Calculated properties

SevenNet-0 (machine-learned potential) gives Cd substituting for Cu in RbCuO (I4/mmm) (1 in 12) a substitution energy of 0.60 eV.
hybrid DFT (HSE06) predicts that a tin dopant on an aluminum site (Sn(Al)) in orthorhombic Pt2PdAl (Fmmm) (site fraction 1/8) has a substitution energy of 1.13 eV.
DFT-PBEsol gives a zirconium dopant on a niobium site (Zr(Nb)) in cubic Nb3In (Pm-3n) (site fraction 1/24) a substitution energy of -0.20 eV.
SG4 predicts that As substituting for P in Cu3P (P63cm) (1 in 6) (remark: doubtful: it includes the strain energy of another functional's geometry) has a substitution energy of 0.56 eV.
DFT (LDA) predicts that Pt substituting for Zn in ZnTe (P6422) (1 in 12) (remark: doubtful: it includes the strain energy of another functional's geometry) has a substitution energy of 0.98 eV.
DFT-PBEsol gives As substituting for S (next to 1 Cd and 3 Mg) in MgCd2S2Te (P3m1) (1 in 18) (remark: doubtful) a substitution energy of 2.15 eV.
DFT (r2SCAN) gives a gold dopant on a rhodium site (Au(Rh)) in tetragonal VRh2Ga (P4/mmm) (site fraction 1/16) a substitution energy of 1.14 eV.
DFT-PBEsol gives In substituting for Zn (site 2 of 2) in Sr4Pd5Zn3 (P-6m2) (1 in 9) a substitution energy of -0.06 eV.
r²SCAN+D3(BJ) gives a silicon dopant on a bismuth site (Si(Bi)) in monoclinic Ba2LuBiO6 (C2/m) (site fraction 1/4) (remark: doubtful: it includes the strain energy of another functional's geometry) a substitution energy of -2.92 eV.
rMS-RPBEl gives As substituting for N (next to 2 Ga and 4 Sc) in Sc2InGaN4 (Pmmm) (1 in 16) (remark: doubtful: it includes the strain energy of another functional's geometry) a substitution energy of 3.78 eV.
r²SCAN+SOC predicts that a silicon dopant on a germanium site (Si(Ge)) in tetragonal tungsten digermanide (I4/mmm) (site fraction 1/18) (remark: doubtful: it includes the strain energy of another functional's geometry) has a substitution energy of -0.52 eV.
hybrid DFT (HSE06) gives a cadmium dopant on an indium site (Cd(In)) in cubic HfPdAgIn (F-43m) (site fraction 1/8) (remark: doubtful) a substitution energy of 0.46 eV.
r²SCAN+rVV10 gives Ta substituting for Nb in Nb4NiAs (P4/mcc) (1 in 16) a substitution energy of 0.03 eV.
r²SCAN+D3(BJ)-ATM gives Ga substituting for Cd (site 5 of 7) in Cd7STe6 (R3m) (1 in 21) (remark: doubtful) a substitution energy of 1.02 eV.
PET-OMat-S+D3(BJ) (machine-learned potential) predicts that Cd substituting for Al in AlSb (Pa-3) (1 in 16) has a substitution energy of 0.14 eV.
hybrid DFT (HSE06) gives a magnesium dopant on a scandium site (Mg(Sc)) (12-fold site) in monoclinic Sc5Pd4Si6 (C2/m) (site fraction 1/10) a substitution energy of 1.87 eV.
SevenNet-0+D3(BJ) (machine-learned potential) predicts that Ag substituting for Cd (site 1 of 2) in Mg2BeCdS4 (R3m) (1 in 6) has a substitution energy of 1.39 eV.
PET-OMat-S (machine-learned potential) gives a lithium dopant on a titanium site (Li(Ti)) in antiferrodistortive strontium titanate (site fraction 1/8) a substitution energy of 9.14 eV.
DFT (r2SCAN) gives a hafnium dopant on a titanium site (Hf(Ti)) in cubic Ti6Pt7Al16 (Fm-3m) (site fraction 1/6) a substitution energy of -0.31 eV.
DFT (LDA) predicts that a chlorine dopant on a tellurium site (Cl(Te)) in tetragonal cobalt(II) telluride (P4/nmm) (site fraction 1/16) (remark: doubtful: it includes the strain energy of another functional's geometry) has a substitution energy of -0.14 eV.
DFT (r2SCAN) gives In substituting for Al in Sr2PdZnAl6 (R-3) (1 in 24) a substitution energy of 0.22 eV.
DFT-PBEsol predicts that Hg substituting for In (site 1 of 4) in In4GaAl2N7 (Cm) (1 in 8) has a substitution energy of 3.16 eV.
DFT-PBEsol predicts that a lead dopant on a barium site (Pb(Ba)) in orthorhombic barium zirconate (Imma) (site fraction 1/8) has a substitution energy of 4.36 eV.
PET-OMAD-S (machine-learned potential) predicts that a tantalum dopant on a titanium site (Ta(Ti)) in cubic TiIrZn2 (F-43m) (site fraction 1/8) has a substitution energy of 0.62 eV.
hybrid DFT (HSE06) gives a zinc dopant on a cobalt site (Zn(Co)) in trigonal Co2AlSi2 (P-3m1) (site fraction 1/12) a substitution energy of 1.42 eV.
MACE-MPA-0 (machine-learned potential) predicts that a mercury dopant on a gallium site (Hg(Ga)) in monoclinic ordered In0.6Ga0.4Te (C2/m) (site fraction 1/6) has a substitution energy of 0.33 eV.
PET-OMat-S (machine-learned potential) predicts that a calcium dopant on a cobalt site (Ca(Co)) in cubic Laves phase TiCo2 (site fraction 1/16) has a substitution energy of 3.89 eV.
DFT (r2SCAN) predicts that a silicon dopant on a gallium site (Si(Ga)) in hexagonal SrPtGa (P-6m2) (site fraction 1/8) (remark: doubtful) has a substitution energy of -0.23 eV.
SevenNet-l3i5 (machine-learned potential) predicts that an oxygen dopant on a nitrogen site (O(N)) (site 1 of 6) in triclinic Hf3Zr4CN6 (P1) (site fraction 1/12) has a substitution energy of -1.14 eV.
PET-MAD-S 1.6 (machine-learned potential) predicts that a tin dopant on a hafnium site (Sn(Hf)) in cubic Ti3HfCN3 (Pm-3m) (site fraction 1/4) has a substitution energy of 6.16 eV.
r²SCAN+rVV10 gives a magnesium dopant on an indium site (Mg(In)) (site 1 of 3) in hexagonal Pt3In2 (P6_3/mmc) (site fraction 1/16) a substitution energy of -0.24 eV.
DFT (LDA) predicts that a lead dopant on a zinc site (Pb(Zn)) in zinc-blende ZnS (F-43m) (site fraction 1/16) (remark: doubtful: it includes the strain energy of another functional's geometry) has a substitution energy of 1.91 eV.